First-principles data

TiPtGeSi (Pmn21) | vdW-DF-C09 (remark: doubtful: it includes the strain energy of another functional's geometry) | E_f -0.56 eV/atom
CaS3 (calcium trisulfide) (Aea2) | PBEsol+D3(BJ) | E_f -1.22 eV/atom
Zr2CN (P4mm) | DFT-PBEsol | E_f -1.47 eV/atom
Cr4NbZr (F-43m) | DFT (LDA) | E_f -0.04 eV/atom
AgSb3 (P4/mmm) | PET-OMat-S (machine-learned potential) | E_f 0.23 eV/atom
Ag4SrSb2 (R-3m) | DFT-PBEsol | E_f -0.32 eV/atom
Sn2CdPtBa (Imm2) | optB88-vdW | E_f -0.55 eV/atom
Sc2ZnO (R3m) | RPA@r²SCAN (remark: doubtful: it includes the strain energy of another functional's geometry) | E_f -1.57 eV/atom
Al2ScB6 (P6/mmm) | rSCAN | E_f -0.36 eV/atom
Ba2SrCu6Ga3 (C2/m) | DFT-PBEsol | E_f -0.22 eV/atom
ordered CdSe0.25Te0.75 (P-4m2) | PET-MAD-S 1.6 (machine-learned potential) | E_f -0.62 eV/atom
BaSr3Ti4O12 (P4/mmm) | WC (remark: doubtful: it includes the strain energy of another functional's geometry) | E_f -3.23 eV/atom
Zn2CaSrTe2O10 (C2) | SevenNet-0 (machine-learned potential) | E_f -1.76 eV/atom
MgScTa (P3m1) | hybrid DFT (HSE06) | E_f 0.13 eV/atom
B7NP6 (R3) | RPA@r²SCAN | E_f -0.46 eV/atom
AgCdScY (F-43m) | vdW-DF3-opt1 | E_f -0.33 eV/atom
MgH4O2BrCl (Cm) | MACE-MPA-0 (machine-learned potential) (remark: doubtful) | E_f -1.46 eV/atom
In2Mg3 (P-3m1) | DFT-PBEsol | E_f 0.00 eV/atom
ordered W0.375Mo0.625 (Fmmm) | WC | E_f 0.00 eV/atom
ordered Hf0.5Ti0.5W2 (F-43m) | hybrid DFT (HSE06) | E_f -0.05 eV/atom
Fe6SbSi (P4/mmm) | SOGGA11 | E_f -0.09 eV/atom
RuBa2H6 (Fm-3m) | RPA@r²SCAN | E_f -0.59 eV/atom
Cu4In3GaO8 (P-3m1) | DFT-PBEsol | E_f -1.17 eV/atom
InAg4Sr (F-43m) | rev-vdW-DF2 | E_f -0.23 eV/atom